Computed values

compound, system, functional, remark, result
"4-atom Sb cluster on CH3-terminated Si(111), with one CH3 per top-layer Si atom", energetically preferred flat adsorption geometry, r2SCAN+rVV10, -, shortest Sb-Sb distance within the cluster 2.77 Å; shortest distance to a surface H atom 3.22 Å; net Bader charge on the cluster 0.05 e; net Hirshfeld spin moment on the cluster 0.0 μB; adhesion energy against the free cluster frozen in this shape (positive if bound) 0.46 eV
cluster of 4 Sb atoms on freestanding single-layer MoS2 with one S vacancy per 16 top-layer S sites, most stable isomer not lying flat on the surface, r2SCAN+rVV10, -, shortest Sb-Sb distance within the cluster 2.69 Å; shortest distance to a surface Mo atom 2.71 Å; net Bader charge on the cluster 0.42 e; net Hirshfeld spin moment on the cluster 0.0 μB; adhesion energy against the free cluster frozen in this shape (positive if bound) 3.73 eV
"a 5-atom Sb cluster on TiN(111), with a full layer of NH in the places of the next N", lowest flat-lying form, r2SCAN+rVV10, an idealized termination, shortest Sb-Sb distance within the cluster 2.71 Å; shortest distance to a surface H atom 2.87 Å; net Bader charge on the cluster -0.55 e; net Hirshfeld spin moment on the cluster 0.0 μB; adhesion energy against the free cluster frozen in this shape (positive if bound) 2.48 eV
a 2-atom Sb cluster on bare α-Al2O3(0001), lowest flat-lying form, r2SCAN+rVV10, the flat form isn't level, shortest Sb-Sb distance within the cluster 2.58 Å; shortest distance to a surface O atom 2.18 Å; net Bader charge on the cluster -0.02 e; net Hirshfeld spin moment on the cluster 0.0 μB; adhesion energy against the free cluster frozen in this shape (positive if bound) 1.48 eV
4-atom antimony cluster on the (0001) surface of titanium, energetically preferred flat adsorption geometry, GGA-PBEsol, the program warned about an electronic state; the slab's magnetism may be an artefact, shortest Sb-Sb distance within the cluster 3.15 Å; shortest distance to a surface Ti atom 2.62 Å; net Hirshfeld spin moment on the cluster 0.0 μB; adhesion energy against the free cluster frozen in this shape (positive if bound) 14.33 eV
Sb_4 adsorbed on pristine β-Mo2N(001), energetically preferred flat adsorption geometry, GGA-PBEsol, -, shortest Sb-Sb distance within the cluster 2.80 Å; shortest distance to a surface N atom 2.61 Å; net Bader charge on the cluster -0.68 e; net Hirshfeld spin moment on the cluster 0.0 μB; adhesion energy against the free cluster frozen in this shape (positive if bound) 13.08 eV
Sb_4 on single-layer WS2, most stable isomer not lying flat on the surface, r2SCAN+rVV10, -, shortest Sb-Sb distance within the cluster 2.82 Å; shortest distance to a surface S atom 3.81 Å; net Bader charge on the cluster 0.10 e; net Hirshfeld spin moment on the cluster 0.0 μB; adhesion energy against the free cluster frozen in this shape (positive if bound) 0.57 eV
2-atom antimony cluster on the (110) surface of molybdenum, energetically preferred flat adsorption geometry, r2SCAN+rVV10, -, shortest Sb-Sb distance within the cluster 3.38 Å; shortest distance to a surface Mo atom 2.70 Å; net Bader charge on the cluster -0.65 e; net Hirshfeld spin moment on the cluster 0.0 μB; adhesion energy against the free cluster frozen in this shape (positive if bound) 8.35 eV
a 6-atom Sb cluster on bare monoclinic HfO2(-111), lowest heaped or upright form, r2SCAN+rVV10, -, shortest Sb-Sb distance within the cluster 2.81 Å; shortest distance to a surface O atom 2.02 Å; net Bader charge on the cluster 0.19 e; net Hirshfeld spin moment on the cluster 0.0 μB; adhesion energy against the free cluster frozen in this shape (positive if bound) 3.05 eV
"a 3-atom Sb cluster on bare tetragonal W2N(001), of the β-Mo2N type", lowest flat-lying form, GGA-PBEsol, "the surface is metastable, as it has a lower form", shortest Sb-Sb distance within the cluster 2.79 Å; shortest distance to a surface W atom 2.78 Å; net Bader charge on the cluster -0.54 e; net Hirshfeld spin moment on the cluster 0.0 μB; adhesion energy against the free cluster frozen in this shape (positive if bound) 9.60 eV
"3-atom Sb cluster on bare NiSi(010), in the setting Pnma, whose b is the shortest axis", "lowest-energy configuration found, surface reaction allowed", r2SCAN+rVV10, "it reacts with the surface, and a lower structure may well be missing; the thin slab distorts; the surface is metastable, as it has a lower form", shortest Sb-Sb distance within the cluster 2.87 Å; shortest distance to a surface Si atom 2.57 Å; net Bader charge on the cluster 0.08 e; net Hirshfeld spin moment on the cluster 0.0 μB; adhesion energy against the free cluster frozen in this shape (positive if bound) 8.53 eV
a 3-atom Sb cluster on α-cristobalite SiO2(101) with 4.9 F per nm², lowest heaped or upright form, r2SCAN+rVV10, -, shortest Sb-Sb distance within the cluster 2.69 Å; shortest distance to a surface F atom 3.66 Å; net Bader charge on the cluster 0.07 e; net Hirshfeld spin moment on the cluster 0.9 μB; adhesion energy against the free cluster frozen in this shape (positive if bound) 0.35 eV
cluster of 5 Sb atoms on the bare GaN(10-10) surface, energetically preferred flat adsorption geometry, r2SCAN+rVV10, -, shortest Sb-Sb distance within the cluster 3.02 Å; shortest distance to a surface N atom 2.16 Å; net Bader charge on the cluster 1.54 e; net Hirshfeld spin moment on the cluster 0.7 μB; adhesion energy against the free cluster frozen in this shape (positive if bound) 12.15 eV